Simulation summary

1. ε-molybdic anhydride, 2D form, 1 layer thick: r2SCAN+rVV10 hole eff. mass (directional harmonic avg.) 1.164 m_0